Simulation summary

- HfNbS4 [P2/m], wavelength: 633, thickness: 10: DFT-r2SCAN color coordinate b* 7, chroma 8, fraction of incident solar radiation absorbed by a flat surface 66 %, visible light transmittance of a film 10 nm thick 47 %, width of the spectral range with hyperbolic behavior 0.77 eV, absolute reflectance anisotropy between polarizations at 633 nm 16 points